DFT results

When K2PdS (Cmme) is calculated with HSE06, the formation energy is -0.74 eV per atom.
We ran r2SCAN on trisodium vanadate (Na3VO4) (Pnma) and found that its formation energy is -2.36 eV per atom. Measurements on Na3VO4 (phase not stated) find a formation enthalpy of -420 kcal/mol (298 K).
When Sc4Nb4F27 (I4/mmm) is calculated with r2SCAN, the formation energy is -3.66 eV per atom.
When AlZr3Ge2Te3 (P3m1) is calculated with r2SCAN+rVV10, the formation energy is -0.82 eV per atom.